First-principles data

With r²SCAN+rVV10, we obtain for K$_{2}$LaInI$_{6}$ in No. 146 a modulus of the indium nuclear quadrupole coupling e²Qq/h of 23.1 MHz and a highest zero-field quadrupole resonance frequency of the In nuclei of 3.85 MHz.
Calculations on SbNSe in P21/c with r²SCAN+rVV10 yield a modulus of the nitrogen nuclear quadrupole coupling e²Qq/h of 5.65 MHz, a highest zero-field quadrupole resonance frequency of the N nuclei of 4.25 MHz, an electric field gradient V$_{zz}$ at Se of -32.2 ×10²¹ V/m² and an EFG asymmetry (Se) of 0.62.
With r2SCAN, we obtain for Ca$_{2}$PdCuSb$_{2}$ in No. 187 a modulus of the palladium nuclear quadrupole coupling e²Qq/h of 59.9 MHz, a highest zero-field quadrupole resonance frequency of the Pd nuclei of 18.0 MHz, an electric field gradient V$_{zz}$ at Cu of 4.75 ×10²¹ V/m², an EFG asymmetry (Cu) of 0.00, a modulus of the copper nuclear quadrupole coupling e²Qq/h of 25.3 MHz and a highest zero-field quadrupole resonance frequency of the Cu nuclei of 12.6 MHz.
With r²SCAN+rVV10, we obtain for Ba$_{2}$CuS$_{3}$ in No. 71 a modulus of the copper nuclear quadrupole coupling e²Qq/h of 13.7 MHz and a highest zero-field quadrupole resonance frequency of the Cu nuclei of 7.85 MHz.
Calculations on IOCl in No. 14 with r²SCAN+rVV10 yield a modulus of the chlorine nuclear quadrupole coupling e²Qq/h of 40.0 MHz, a highest zero-field quadrupole resonance frequency of the Cl nuclei of 20.4 MHz, an electric field gradient V$_{zz}$ at O of 17.8 ×10²¹ V/m², an EFG asymmetry (O) of 0.44, a modulus of the oxygen nuclear quadrupole coupling e²Qq/h of 11.0 MHz and a highest zero-field quadrupole resonance frequency of the O nuclei of 3.18 MHz.
Calculations on Na$_{2}$Cu$_{2}$TiTe$_{4}$ in No. 12 with r²SCAN+rVV10 yield a modulus of the copper nuclear quadrupole coupling e²Qq/h of 4.35 MHz, a highest zero-field quadrupole resonance frequency of the Cu nuclei of 2.20 MHz, an electric field gradient V$_{zz}$ at Ti of -1.60 ×10²¹ V/m², an EFG asymmetry (Ti) of 0.64, a modulus of the titanium nuclear quadrupole coupling e²Qq/h of 9.56 MHz and a highest zero-field quadrupole resonance frequency of the Ti nuclei of 1.96 MHz.
With r2SCAN, we obtain for Mg$_{2}$NiIrAs$_{2}$ in No. 72 a modulus of the nickel nuclear quadrupole coupling e²Qq/h of 8.90 MHz, a highest zero-field quadrupole resonance frequency of the Ni nuclei of 4.62 MHz, an electric field gradient V$_{zz}$ at As of -10.6 ×10²¹ V/m², an EFG asymmetry (As) of 0.23, a modulus of the arsenic nuclear quadrupole coupling e²Qq/h of 80.0 MHz and a highest zero-field quadrupole resonance frequency of the As nuclei of 40.3 MHz.
Calculations on Sr5Sb2OS in P4/mmm with r²SCAN+rVV10 yield a modulus of the oxygen nuclear quadrupole coupling e²Qq/h of 2.94 MHz, a highest zero-field quadrupole resonance frequency of the O nuclei of 0.882 MHz, an electric field gradient V$_{zz}$ at S of -5.09 ×10²¹ V/m², an EFG asymmetry (S) of 0.00, a modulus of the sulfur nuclear quadrupole coupling e²Qq/h of 8.54 MHz and a highest zero-field quadrupole resonance frequency of the S nuclei of 4.27 MHz.
Calculations on SrRh2Zn2B in P4/mmm with r2SCAN yield a modulus of the boron nuclear quadrupole coupling e²Qq/h of 1.71 MHz and a highest zero-field quadrupole resonance frequency of the B nuclei of 0.855 MHz.
With r²SCAN+rVV10, we obtain for Na$_{2}$CaThSe$_{4}$ in No. 10 a modulus of the thorium nuclear quadrupole coupling e²Qq/h of 1053 MHz and a highest zero-field quadrupole resonance frequency of the Th nuclei of 286 MHz.
Calculations on C$_{13}$H$_{14}$BrNO in No. 4 with r²SCAN+rVV10 yield a modulus of the nitrogen nuclear quadrupole coupling e²Qq/h of 3.80 MHz, a highest zero-field quadrupole resonance frequency of the N nuclei of 2.97 MHz, an electric field gradient V$_{zz}$ at Br of 73.0 ×10²¹ V/m², an EFG asymmetry (Br) of 0.06, a modulus of the bromine nuclear quadrupole coupling e²Qq/h of 545 MHz and a highest zero-field quadrupole resonance frequency of the Br nuclei of 273 MHz.
With r2SCAN, we obtain for BaRh(BO$_{3}$)$_{2}$ in No. 148 a modulus of the oxygen nuclear quadrupole coupling e²Qq/h of 5.81 MHz and a highest zero-field quadrupole resonance frequency of the O nuclei of 1.59 MHz.